DFT results

- perovskite BaTiO₃ containing 2 K-for-Ba substitution(s) and 1 O vacancy among 8 formula units, most favorable arrangement found, cell and ions relaxed, space group Cm (No. 8), referred to pseudo-cubic axes a ≤ b ≤ c: DFT-PBEsol (remark: the same calculation in PBEsol on the r2SCAN+rVV10 structure missed its lab check) high-frequency dielectric constant along a 5.88, ε_∞ (E ∥ b) 5.88, c-axis electronic dielectric constant 5.36
- the reaction MoCl5* → MoCl4* + Cl* on Si-terminated tetragonal MoSi2(112) precovered with 6.5 Cl per nm², 1.24 nm² cell: RPBE//rev-vdW-DF2 (remark: the barrier may be far too high, as the path may not begin at the reactant's lowest pose; the saddle has no imaginary mode on a rigid slab; the surface itself rearranges; the layer rearranges into a higher form than its reference, and a lower one may exist; may include a further rebuilding of the surface; the saddle is mainly another motion than the bond's breaking; further bonds break past the saddle) E_TS relative to the gas-phase reactant 3.73 eV
- a Si vacancy near the interface of SiO2 on 4H-SiC(1-100), 2.8 Å into the 4H-SiC from interface 1, at a site bonded to 4 C: DFT-HSE06 (remark: one site in one model; a metastable level; the defect moves or rebonds away from this site; this method missed its lab check) ε_vert(+1 → 0) − E_VBM of 4H-SiC 2.61 eV, lattice relaxation energy following the vertical +1 → 0 transition 0.55 eV, ε_vert(0 → +1) − E_VBM of 4H-SiC 1.50 eV, lattice relaxation energy following the vertical 0 → +1 transition 0.56 eV, mass-weighted atomic displacement on charge capture or emission, ΔQ (+1/0) 1.8 amu^½ Å
- protolysis reaction NH₃ + SiH₂(N(CH₃)₂)(NH₂) → H₂ + SiH(N(CH₃)₂)(NH₂)₂ in the gas phase: PBE0-D3(BJ)//ωB97X-D3(BJ) (remark: the same calculation in ωB97M-V missed its lab check on activation energies) H(TS) − H(separated reactants) at 298 K on the singlet (S = 0) surface 116.6 kJ mol⁻¹
- amorphous In-Ga-Zn-O (In:Ga:Zn = 1:3:2), O atom (bonded to 1 In and 4 Zn; to 1 In and 3 Zn without the defect; 2.82 Å from the defect) at an O vacancy (charge 0; the missing O was bonded to 1 Ga and 3 Zn; nearest metals Zn at 1.2 Å, Ga at 1.4 Å, Zn at 3.0 Å, Zn at 3.2 Å and Ga at 3.2 Å): LAK on r²SCAN geometries (remark: such values missed their lab check; a learned potential made the glass; includes a lasting rearrangement of the glass) ¹⁷O QCC (C_Q) 2.47 MHz
- amorphous SiO₂ surface model (OH coverage = 4.1 nm⁻²), band of the O-H stretch of hydrogen-bonded OH bonded to Si (the higher in wavenumber of 2 such; one mode per cell) at the reacting site before the step O-H* + O-MoCl4* → (O)2MoCl3* + HCl (earlier: MoCl5 binds at O-H and loses Cl as HCl), lateral cell size 1.5 nm²: r²SCAN+rVV10 (remark: one small patch, and a learned potential made the glass) mean bond length ⟨r⟩ of the stretching bonds 0.968 Å, Cartesian interatomic force constant along the bond 47.1 eV/Å², d_HB(H···O) 2.11 Å
- amorphous ternary oxide containing indium and gallium in a mole ratio of 1 to 1, In atom (bonded to 5 O; 3.99 Å from the defect) at an O vacancy holding two H (charge +2; as one H on metal and a hydroxyl; the missing O was bonded to 3 Ga; nearest metals Ga at 1.9 Å, Ga at 2.0 Å, Ga at 2.4 Å, In at 3.3 Å and Ga at 3.3 Å): LAK on r²SCAN geometries (remark: such values missed their lab check, which had only other elements; a learned potential made the glass) ¹¹⁵In C_Q -171 MHz
- amorphous ternary oxide containing gallium and zinc in a mole ratio of 1 to 5, O atom (bonded to 4 Zn; 2.65 Å from the defect) at interstitial H (charge -1; as H on metal; nearest metals Zn at 1.7 Å, Zn at 1.7 Å, Zn at 2.2 Å, Zn at 2.8 Å and Zn at 3.4 Å): LAK on r²SCAN geometries (remark: such values missed their lab check; a learned potential made the glass; usually not the lowest form at this charge) ¹⁷O QCC (C_Q) -1.97 MHz